{"formula": "CaMn2F6", "sg": "P-31m", "xc": "r2SCAN+rVV10", "formation energy [eV per atom]": -3.32}
{"formula": "Sc7NbB16", "sg": "P6/mmm, #191", "xc": "r²SCAN", "formation energy [eV per atom]": -0.93}
{"formula": "Lu2TlC", "sg": "P6_3/mmc, #194", "xc": "r²SCAN", "formation energy [eV per atom]": -0.56}
{"formula": "zirconium(IV) selenide", "sg": "R-3m, #166", "xc": "r2SCAN+rVV10", "formation energy [eV per atom]": -1.54}
{"formula": "NiIrP", "sg": "Pnma", "xc": "r²SCAN", "formation energy [eV per atom]": -0.43}
{"formula": "Ba3Ge2S7", "sg": "P2_1/c, #14", "xc": "r2SCAN+rVV10", "formation energy [eV per atom]": -1.57}
{"formula": "ordered Cd0.8Zn0.2S", "sg": "P6_3mc, #186", "xc": "r²SCAN", "formation energy [eV per atom]": -0.82}
{"formula": "Ni2MnTe3", "sg": "Pmmn", "xc": "r2SCAN+rVV10", "formation energy [eV per atom]": -0.23}
{"formula": "Bi12GaO20", "sg": "I23, #197", "xc": "r2SCAN+rVV10", "formation energy [eV per atom]": -1.38}
{"formula": "Ba5In", "sg": "C2/m, #12", "xc": "r2SCAN+rVV10", "formation energy [eV per atom]": -0.21}
{"formula": "ordered HgGeAs0.5P1.5", "sg": "C2, #5", "xc": "r²SCAN", "formation energy [eV per atom]": 0.00}
{"formula": "Y2TiSnO7", "sg": "Imma, #74", "xc": "r2SCANh", "formation energy [eV per atom]": -3.27}
{"formula": "Sc2NiGa8", "sg": "P4/mmm, #123", "xc": "r²SCAN", "formation energy [eV per atom]": -0.48}
{"formula": "PtGa15Ge4Sb8Te4", "sg": "Cm, #8", "xc": "r2SCAN+rVV10", "formation energy [eV per atom]": -0.18}
{"formula": "K2ZrTe3", "sg": "P2_1/c, #14", "xc": "r²SCAN", "formation energy [eV per atom]": -1.22}
{"formula": "Pb31VSe32", "sg": "I4/mmm, #139", "xc": "r2SCAN+rVV10", "formation energy [eV per atom]": -0.67}
{"formula": "RaLaAuS3", "sg": "Cmcm, #63", "xc": "r2SCAN+rVV10", "formation energy [eV per atom]": -1.86}
{"formula": "ferric niobate", "sg": "I4_1md, #109", "xc": "r²SCAN", "formation energy [eV per atom]": -2.36}
{"formula": "Pt9Ag17Hg", "sg": "R3m, #160", "xc": "r²SCAN", "formation energy [eV per atom]": -0.05}
{"formula": "Tb2NiGa", "sg": "Amm2, #38", "xc": "r²SCAN", "formation energy [eV per atom]": -0.52}
{"formula": "NiMo6Te8", "sg": "P1, #1", "xc": "r²SCAN", "formation energy [eV per atom]": -0.28}
{"formula": "Pb15BiTe16", "sg": "Im-3m, #229", "xc": "HSEsol", "formation energy [eV per atom]": -0.41}
{"formula": "LiY3Ga2", "sg": "P-3m1", "xc": "r²SCAN", "formation energy [eV per atom]": -0.49}
{"formula": "Ca23AgHf4O32", "sg": "P2/m, #10", "xc": "r²SCAN", "formation energy [eV per atom]": -3.24}
{"formula": "Gd5Y3O12", "sg": "I212121", "xc": "r²SCAN", "formation energy [eV per atom]": -3.78}
{"formula": "In4Sn3O12", "sg": "P-1", "xc": "HSE06", "formation energy [eV per atom]": -1.61}
{"formula": "G-phase Zr6Co16Ge7", "xc": "r²SCAN", "formation energy [eV per atom]": -0.40}
{"formula": "BaLaCuS3", "sg": "Pnma", "xc": "r²SCAN", "formation energy [eV per atom]": -2.00}
{"formula": "CoSn", "sg": "P6/mmm, #191", "xc": "r²SCAN", "formation energy [eV per atom]": 0.05, "measured": "formation enthalpy = -7 kcal/mol (298 K)"}
{"formula": "Y6Ga2O", "sg": "P21/c", "xc": "r²SCAN", "formation energy [eV per atom]": -1.03}
{"formula": "CuGe2As3", "sg": "Cc, #9", "xc": "PBEsol", "formation energy [eV per atom]": -0.01}
{"formula": "La8Ti8NbSb7O48", "sg": "P312", "xc": "HSE06", "formation energy [eV per atom]": -2.77}